Computed values

Ti2NbCo6Al3 in Pmm2, Mg_Ti defect (next to 4 Al and 8 Co), site fraction 1/8 by DFT (r2SCAN) -> density of states within about 0.4 eV of the Fermi level 0.637 states/eV per atom
Ti3InS6 in P-3m1 by PBEsol+DMFT -> largest lasting moment of a d shell in the paramagnet 0.136 μB, largest instantaneous moment of a d shell 1.486 μB
(110)-oriented CuPtSb surface in F-43m, thickness t = 12.9 Å by HSEsol -> density of states within about 0.2 eV of the Fermi level 0.363 states/eV per atom
Ga6AlN7 in Cm, neutral N vacancy (site 3 of 7), 28-atom cell by DFT (r2SCAN) (remark: doubtful) -> net spin moment of the cell 0.500 μB, largest spin moment on one atom 0.044 μB
MgIrRhAl in F-43m, (110) surface, 4.3 Å film by vdW-DF2 -> work function 4.70 eV
SrMgPd, film, in (100) orientation,, film thickness ~8 Å by SCAN+rVV10 -> density of states within about 0.2 eV of the Fermi level 0.390 states/eV per atom
V2MoSe6 in P-1, W_Mo defect, site fraction 1/4 by r2SCAN+D3(BJ) -> substitution energy 0.42 eV
(001)-oriented Rb2Te5 surface in C2/m, thickness t = 10.2 Å by r2SCAN+rVV10 -> electron affinity 2.67 eV
MgZn2Te3 in Cmc21, Vac_Mg⁰ defect, 24-atom simulation cell, with respect to the elemental phases by DFT (LDA) (remark: doubtful: it includes the strain energy of another functional's geometry) -> formation energy 3.46 eV
sodium metagermanate in Cm, Vac_Na⁰ defect, supercell of 36 atoms by r2SCAN+rVV10 -> net spin moment of the cell 1 μB, largest spin moment on one atom 0.231 μB
(100)-oriented Ca2MgSe3 surface in Immm, thickness t = 6.1 Å by hybrid DFT (HSE06) -> computed band gap 1.18 eV
(100)-oriented TiSiSb surface in P4/nmm, thickness t = 10.8 Å by DFT (r2SCAN) -> work function 4.34 eV
Ba2Pd3AuIn4 in C222, Sr substituting for Ba, 1 in 6 by r2SCAN-L -> density of states within about 0.4 eV of the Fermi level 0.557 states/eV per atom
Al4P3As in P3m1, (11-20) surface, 7.8 Å film by MS-PBEl -> ionization potential 5.84 eV
Mg2Cd2S3Te in R3m, Vac_Cd⁰ defect (site 1 of 2), supercell of 32 atoms by DFT (PBEsol) (remark: doubtful) -> net spin moment of the cell 0.205 μB, largest spin moment on one atom 0.047 μB
(100)-oriented Ti3MoGa2 surface in Cmmm, thickness t = 4.3 Å by SG4 -> density of states within about 0.2 eV of the Fermi level 1.306 states/eV per atom
PtAl3 in Cmcm, neutral Al vacancy (12-fold site), 32-atom cell, Al-rich by PET-OMAD-S (machine-learned potential) -> formation energy 1.39 eV
Zr2TaS6 in C2/m, 2D form, 2 monolayers by rVV10 -> cleavage energy 0.43 J/m2
Fe6BSi2 in P31m, neutral Fe vacancy (14-fold site), 27-atom cell, from the pure elements by hybrid DFT (HSE06) (remark: doubtful: it includes the strain energy of another functional's geometry) -> formation energy 1.45 eV
(100)-oriented MoRh4Pt4 surface in I4/mmm, thickness t = 8.2 Å by SOGGA -> density of states within about 0.2 eV of the Fermi level 1.597 states/eV per atom
PdNi7GeSi7 in Pm, Vac_Si⁰ defect (site 4 of 7), supercell of 32 atoms by hybrid DFT (HSE06) -> density of states within about 0.4 eV of the Fermi level 0.222 states/eV per atom
(11-20)-oriented AuSn2Sb surface in R-3m, thickness t = 4.2 Å by TM (remark: doubtful: it includes the strain energy of another functional's geometry) -> surface energy 0.59 J/m2
VSiSb in P4/nmm, Va_V⁰ defect, supercell of 24 atoms by PBEsol+DMFT -> largest lasting moment of a d shell in the paramagnet 0.156 μB, largest instantaneous moment of a d shell 1.861 μB
Nb2TeS2 in Cm by MACE-MPA-0 (machine-learned potential) (remark: doubtful: it relaxed to a cell whose proportions differ from the given one's by over 8%) -> volume 23.3 Å³/atom
SrNi2ZnF8 in Cmmm, S_F defect (next to 2 Ni and 1 Zn), site fraction 1/32 by hybrid DFT (HSE06) -> substitution energy 4.24 eV
MgCd4S5 in R3m by DFT (PBEsol) -> formation energy -0.78 eV/atom
NaLi2Au3C6 in R32 by DFT (PBEsol) -> electron effective mass 0.25 m_e
Tl2SeI4 in I4/mmm by DFT (r2SCAN) -> lattice constant a 8.124 Å, lattice constant c 8.996 Å
MnNi5P in P4/mmm, Pt_Ni defect (11-fold site), site fraction 1/20 by hybrid DFT (HSE06) (remark: doubtful) -> substitution energy -0.46 eV
(110)-oriented Hf3Ru2Pd surface in P4/mmm, thickness t = 9.0 Å by PET-OMAD-S (machine-learned potential) -> surface energy 1.84 J/m2
(110)-oriented CsCl-type CaPd surface, thickness t = 12.3 Å by HISS -> work function 3.06 eV
Cs3Rb2I5, (100) film, about 8 Å thick ({211} on the underlying cubic axes), with Tl for the outermost Cs by sX-LDA -> electron affinity 3.39 eV